Calculated properties

- hydroxyl-covered m-HfO2(-111) with terminal OH at 2.3/nm², bridging OH at 2.3/nm² and H2O at 2.3/nm², F atom (bonded to Mo, and to Hf of the surface; accepting an H bond from O; F-Mo 2.12 Å, F-surface Hf 2.16 Å; one of 2 alike) of intact adsorbed MoF6, surface coverage 0.76 nm⁻²: r²SCAN on r²SCAN+rVV10 geometries (remark: a bond of the surface opens) net Bader charge of the fluorine atom in the ground state -0.71 e, Bader charge on core-ionised F, counting the hole's positive charge -0.02 e, change in adsorbate Bader electron population from the ground state to the core-hole state (overestimates electron transfer) 0.26, range of initial-state F 1s core-level shifts among like atoms (max − min) 0.21 eV